DFT results

| formula | space group | system | theory | remark | result |
|---|---|---|---|---|---|
| V6BC3 | C2/m | - | MACE-MPA-0 (machine-learned potential) | - | shear modulus (Hill average) 102.9 GPa; Young's modulus (Hill average) 275.9 GPa; highest zone-centre vibration of the computed cell 610.0 cm⁻¹; energy of mixing from V3C2 and V3B2 in the Cmcm structure 32.70 meV/atom; Poisson's ratio (Hill average) 0.340; longitudinal speed of sound in a polycrystal 8.507 km/s |
| Nb3B2 | P4/mbm | Zn substituting for Nb (12-fold site), site fraction 1/18 | HSEsol | - | density of states within about 0.4 eV of the Fermi level 0.251 states/eV per atom |
| lead hafnate (PbHfO3) | R-3 | (11-20)-oriented surface, film thickness 11.0 Å | HSE06 | - | electron affinity 2.1 eV |
| In2AuNi | P-3m1 | (11-20)-oriented surface, film thickness 8.3 Å | HISS | - | work function 4.3 eV |
| Y2LaMg2 | Cmcm | (001)-oriented surface, film thickness 5.5 Å | PBEsol | - | density of states within about 0.2 eV of the Fermi level 1.310 states/eV per atom |
| AlB2-type titanium diboride | P6/mmm | Cr substituting for Ti, with 12.5% chromium | r2SCAN | - | density of states within about 0.4 eV of the Fermi level 0.202 states/eV per atom; spin polarisation near the Fermi level 27.98 %; net spin moment of the cell 1.745 μB; largest spin moment on one atom 1.922 μB |
| MgSn2Sb2 | Cmc21 | (100) surface, 9.5 Å film | r2SCAN | - | density of states within about 0.2 eV of the Fermi level 0.199 states/eV per atom |
| ditantalum nitride (Ta2N) | P-31m | Ag substituting for Ta, site fraction 1/18 | PET-MAD-S 1.6 (machine-learned potential) | - | substitution energy 3.4 eV |
| Ga3PAs2 | P3m1 | Te substituting for P (site 2 of 2), 25% Te | LDA | doubtful | net spin moment of the cell 0.200 μB; largest spin moment on one atom 0.026 μB |
| potassium hexafluorobromate (KBrF6) | R-3m | - | r2SCAN | - | theoretical band gap 4.1 eV |
| Ta2NiGe | P21/m | - | r2SCAN+rVV10 | - | theoretical band gap 0.0 eV |
| W2B3 | Imm2 | (100)-oriented surface, film thickness 9.1 Å | PBEsol | - | density of states within about 0.2 eV of the Fermi level 0.306 states/eV per atom |